Simulation summary

Y2VIr2Rh (C2/m, monoclinic) / r²SCAN / density of states N(E) averaged over approximately E_F ± 0.4 eV 0.559 states/eV per atom / formation energy referenced to the R-3m phases of Y2VIr3 and Y2VRh3 -5.195 meV per atom